Simulation summary

rhombohedral intermetallic Sc₂Y [R-3m]; PBEsol; density 3.837 g/cm³; mean distance to the nearest neighbour 3.223 Å; lattice constant a 3.349 Å; lattice constant c 23.90 Å; mean distance from the Sc site to its 12 nearest neighbours 3.302 Å
orthorhombic InCuClBr [Amm2]; rev-vdW-DF2; density 5.384 g/cm³; mean distance to the nearest neighbour 2.463 Å; lattice constant a 3.517 Å; lattice constant b 5.099 Å; lattice constant c 10.10 Å; mean distance from the Cu site to its 3 nearest neighbours 2.528 Å
tetragonal intermetallic RhPtTi₂ [P4/mmm]; PBEsol; density 10.95 g/cm³; mean distance to the nearest neighbour 2.692 Å; lattice constant a 3.258 Å; lattice constant c 5.624 Å; mean distance from the Ti site to its 14 nearest neighbours 2.875 Å
rock-salt hafnium(III) nitride; PBEsol; density 13.97 g/cm³; mean distance to the nearest neighbour 2.253 Å; lattice constant a 4.507 Å; mean distance from the Hf site to its 6 nearest neighbours 2.253 Å [experiment: density 13.94 g/cm³ (cubic, theoretical density), a = 4.52 Å (fcc)]
tetragonal Bi₂RuAlO₆ (bismuth ruthenium aluminum oxide) [P4/mmm]; PBE; density 9.018 g/cm³; mean distance to the nearest neighbour 2.075 Å; lattice constant a 3.887 Å; lattice constant c 7.826 Å; mean distance from the Ru site to its 6 nearest neighbours 1.972 Å
InAl3N4 [Cm]; r2SCAN; density 4.515 g/cm³; mean distance to the nearest neighbour 1.920 Å; lattice constant a 10.36 Å; lattice constant b 6.419 Å; lattice constant c 7.593 Å; β of the conventional cell 132.8 °
rhombohedral ordered InP₀.₅Sb₀.₅ [R3m]; PBEsol; density 5.319 g/cm³; mean distance to the nearest neighbour 2.619 Å; lattice constant a 4.378 Å; lattice constant c 21.57 Å; mean distance from the P site to its 4 nearest neighbours 2.611 Å
trigonal SrGeCO [P3m1]; r2SCAN; density 4.083 g/cm³; mean distance to the nearest neighbour 2.099 Å; lattice constant a 3.878 Å; lattice constant c 5.879 Å; mean distance from the Sr site to its 4 nearest neighbours 2.477 Å
triclinic SbNbO₄ [P-1]; r2SCAN; density 5.502 g/cm³; mean distance to the nearest neighbour 1.915 Å; lattice constant a 5.384 Å; lattice constant b 7.616 Å; lattice constant c 8.365 Å; mean distance from the Sb site to its 3 nearest neighbours 2.049 Å [experiment: SbNbO4 (stibiocolumbite, Pna21): density 5.68 g/cm³ (calculated from unit cell, X-ray)]
Ta [Im-3m]; PBEsol (remark: doubtful); density 16.96 g/cm³; mean distance to the nearest neighbour 2.844 Å; mean distance from the Ta site to its 8 nearest neighbours 2.844 Å [experiment: density 16.6 g/cm³ (cubic)]
monoclinic Zn₃Mg₃S₄Se₂ [Cm]; PBEsol; density 4.069 g/cm³; mean distance to the nearest neighbour 2.386 Å; lattice constant a 13.11 Å; lattice constant b 3.742 Å; lattice constant c 9.973 Å; β of the conventional cell 112.2 °
monoclinic intermetallic Pd₂Ni₃ [C2/m], opposite spins on successive (010) layers; PBE; density 10.13 g/cm³; mean distance to the nearest neighbour 2.548 Å